Computed values

## β-Si₃N₄, rhenium atom occupying a silicon lattice site, charge +1, spin 1, about Cs symmetry, nucleus: N with 2 Si at 1.73 to 1.74 Å and 1 Re at 1.90 Å, 1.9 Å from the atom with the most spin, mean of 2 alike
DD-PBE0 on HSE06 geometries results
isotropic hyperfine parameter A_iso of ¹⁴N: -0.64 MHz
dipolar hyperfine coupling T of ¹⁴N (A∥ = A_iso + 2T): 2.98 MHz
CQ(¹⁴N): -1.72 MHz
spin-up minus spin-down electron count in the atom's Voronoi cell: 0.144 electrons

## TS2 for aqueous Ge–O hydrolysis of Ge(OGeH₃)₂(OH)-OGeH₃ (GeO₂ cluster model) by H2O, 3 further explicit waters, in pure water, associative path; at this point: Ge-O breaks
B3LYP-D4/C-PCM results
distance between the central Ge and the leaving O: 2.440 Å
magnitude of the imaginary wavenumber: 86 cm-1

## wurtzite GaN (#186), defect pair of a calcium atom occupying a gallium lattice site and a germanium atom occupying a gallium lattice site, charge +1, spin 1/2, about C1 symmetry, nucleus: N with 4 Ga at 1.92 to 1.96 Å, 2.88 Å from the atom with the most spin
r2SCAN on HSE06 geometries results
remark: in a test radical the isotropic part was over 25% off the all-electron value
isotropic hyperfine parameter A_iso of ¹⁴N: 5.06 MHz
dipolar hyperfine coupling T of ¹⁴N (A∥ = A_iso + 2T): 3.82 MHz

## α-cristobalite SiO₂ (101) with silanol number αOH = 4.9 nm⁻² (single silanols), surface O atom (bonded to Si, and to Ni of the adsorbate; 0.2 Å below the adsorbate-free surface's top heavy atom) beside the adsorbed product of the step O-Ni(acac)* + N2H4 → O-Ni(NHNH2)* + Hacac (earlier: Ni(acac)2 binds at O-H and loses acac as Hacac), surface concentration Γ = 0.61 nm⁻²
HSE06 ΔSCF on r2SCAN+rVV10 geometries results
remark: its lab check passed, but had no case like this; the product may have lower forms
O 1s core-level binding energy (CLBE, from the surface's pre-adsorption vacuum level, aligned to one measured peak): 535.67 eV
XPS chemical shift of O 1s from the substrate component: -2.28 eV

## amorphous InZnO_x (In/Zn = 1/2), O atom (bonded to 2 In and 2 Zn; 3.09 Å from the defect) at an O vacancy (charge +2; the missing O was bonded to 1 In and 3 Zn; nearest metals Zn at 1.8 Å, In at 2.5 Å, Zn at 2.5 Å, Zn at 2.6 Å and In at 3.3 Å)
r2SCAN results
remark: not checked against measurements; a learned potential made the glass; includes a lasting rearrangement of the glass; without the cell's charged background, about 0.2 eV higher per unit of positive charge; with the core hole its sign may differ
O 1s binding energy shift in the initial-state approximation, relative to the O mean in the pristine film: 0.16 eV
initial-state O 1s core-level shift (CLS) from the same atom's binding energy in the pristine structure: -0.24 eV

## amorphous InGaO_x (In/Ga = 1/1), metal atom (of those within 4 Å) whose 1s level changes most at an O vacancy (charge +2)
r2SCAN ΔSCF results
remark: not checked against measurements; a learned potential made the glass; without the cell's charged background, about 0.2 eV higher per unit of positive charge; some sites aren't minima in HSE06; some sites include a lasting rearrangement of the glass
mean In 3d core-level binding-energy shift over 27 In sites (relative to the In mean in the defect-free film): 0.29 eV
minimum In 3d core-level binding-energy shift over 27 In sites (relative to the In mean in the defect-free film): -0.64 eV
maximum ΔEB(In 3d) over 27 In-occupied sites, referenced to the mean for In in the defect-free film: 0.88 eV
site-averaged In 3d CLS in 4-fold oxygen coordination (4 sites, site BE minus mean In BE in the defect-free film): 0.59 eV
site-averaged In 3d CLS in 5-fold oxygen coordination (16 sites, site BE minus mean In BE in the defect-free film): 0.37 eV
site-averaged In 3d CLS in 6-fold oxygen coordination (7 sites, site BE minus mean In BE in the defect-free film): -0.06 eV

## V_Al near the Al₂O₃/Al₀.₂₅Ga₀.₇₅N(0001) interface, Al₀.₂₅Ga₀.₇₅N side of interface 2, the N-face (0001̄) of Al₀.₂₅Ga₀.₇₅N facing Al₂O₃, 4.1 Å in, 4 N neighbours
HSE06 results
remark: one site in one model; the defect moves or rebonds away from this site
net spin moment, q = +3: 0.00 Bohr magnetons
minimum nitrogen–nitrogen separation across the vacancy in the +3 charge state: 1.27 Å

## MgO (Fm-3m), Ga on Mg's site next to Na on Mg's site, charge -1, spin 1/2, about C2v symmetry, nucleus: Mg with 6 O at 2.07 to 2.14 Å, 4.15 Å from the atom with the most spin, mean of 2 alike
PBEsol on HSE06 geometries results
remark: this charge is never the stable one; the isotropic part lacks core polarization
isotropic part of the ²⁵Mg hyperfine tensor: -8.59 MHz
anisotropic ²⁵Mg hyperfine coupling constant b (A∥ = a + 2b): -0.27 MHz

## Fe (#229), [110] tensile deformation with full transverse and shear relaxation
PBEsol results
ρv² of the slowest elastic wave at 10% elongation: 22.6 GPa

## clean Si(100)-p(2×2) (buckled dimers) + 1.7 HBr/nm², recoil ejection of SiBr from the surface, surface-normal impulse toward the vacuum on all of SiBr, linked to the slab by 3 Si–Si bonds, its Si located 2.08 Å below the uppermost atom, 1.18 nm² cell at 0 K
r2SCAN results
pre-kick average length of its Si-Si surface bonds: 2.37 Å
length of the group's internal Si-Br bond before the kick: 2.25 Å
summed Bader atomic charges of the moiety before the momentum kick: -0.16 e

## a 4-atom Rh cluster on bare α-MoO3(010), lowest form found, unreacted with the surface
r2SCAN+rVV10 results
remark: this method missed its lab check; an atom lies within the surface; includes a change of depth between the clusters
dissociation energy into adsorbed 2-atom and 2-atom clusters: 0.67 eV

## bare (110) surface of RuAl, ordered monolayer of the phosphonic acid C6H2F5O3P (R-PO(OH)2 → RPO3H* + ½ H2, R = pentafluorophenyl), molecular coverage 3.99 nm⁻², 2 per periodic cell
rev-vdW-DF2 results
remark: r2SCAN+rVV10's magnetism here may be an artefact
average number of bonds formed with the substrate: 2.5 per molecule
mean bonding distance between oxygen in the molecule and aluminum in the surface: 1.94 Å
mean bonding distance between oxygen in the molecule and ruthenium in the surface: 2.33 Å

## CH₃NH* → CH₂NH* + H* on θ-CuAl₂(101) (Al/Cu-terminated)
optB88-vdW//rev-vdW-DF2 results
remark: not checked against measurements
reaction energy with each species adsorbed separately: 0.52 eV

## 4H-SiC (#186), oxygen atom occupying a carbon lattice site, polytype: 4H, site: C (hexagonal), charge: +2 e
HSE06 (partly with r2SCAN force constants) + T-matrix results
remark: not checked against measurements; the defect's scattering is probably a little low; a charged defect's resonance can depend on the cell's size
lowest phonon resonance frequency (sharp or broad resonance) in the scattering phase shifts: 5.8 THz

## monoclinic HfO₂, defect pair of an aluminum atom occupying a hafnium lattice site and a lutetium atom occupying a hafnium lattice site, charge -1, spin 1/2, about C1 symmetry, nucleus: Lu with 7 O at 2.13 to 2.57 Å, part of the defect, 2.57 Å from the atom with the most spin
r2SCAN on HSE06 geometries results
remark: this charge is never the stable one; the isotropic part lacks core polarization
¹⁷⁵Lu isotropic hyperfine coupling constant A_iso: 43.6 MHz
anisotropic ¹⁷⁵Lu hyperfine constant b (A∥ = a + 2b): 10.6 MHz

## gas-phase abstraction Sc(Me-amd)3 + H → Sc(CH3NC(CH3)NCH2)(Me-amd)2 + H2, Me-amd: N,N'-dimethylacetamidinate
transition-state theory with Eckart tunneling on ωB97M-V//ωB97X-D3(BJ) results
remark: not checked against measurements
log10 k at 100 °C (high-pressure limit, k in cm³ molecule⁻¹ s⁻¹): -12.0
log10 k at 200 °C (high-pressure limit, k in cm³ molecule⁻¹ s⁻¹): -11.6
log10 k at 300 °C (high-pressure limit, k in cm³ molecule⁻¹ s⁻¹): -11.4
log10 k at 400 °C (high-pressure limit, k in cm³ molecule⁻¹ s⁻¹): -11.2